Calculated properties

At the rVV10 level, InSbSeTe₂ (space group Cm) shows a mean atomic volume of 31.0 A^3/atom.